First-principles data

BaNi6Sb2 (Cmcm, orthorhombic) | DFT (r2SCAN) | maximum atomic magnetic moment μ_max: 0.82 Bohr magnetons | saturation magnetisation μ_0M_s: 0.15 T | magnitude of the spin polarization at the Fermi level: 25 % | energy change from FM to the most stable non-FM ordering: 5 meV per magnetic atom
CrMnB2 (Pmc2_1, orthorhombic) | DFT (PBE) | maximum atomic magnetic moment μ_max: 1.71 Bohr magnetons | saturation magnetisation μ_0M_s: 0.77 T | magnitude of the spin polarization at the Fermi level: 12 % | energy change from FM to the most stable non-FM ordering: 18 meV per magnetic atom
Rb2TlCuF6 (Fm-3m, cubic) | DFT (r2SCAN) | maximum atomic magnetic moment μ_max: 1.03 Bohr magnetons | saturation magnetisation μ_0M_s: 0.00 T | energy change from FM to the most stable non-FM ordering: -108 meV per magnetic atom
KCuF4 (Pnma, orthorhombic) | r²SCAN+rVV10 | maximum atomic magnetic moment μ_max: 1.11 Bohr magnetons | saturation magnetisation μ_0M_s: 0.00 T | energy change from FM to the most stable non-FM ordering: -204 meV per magnetic atom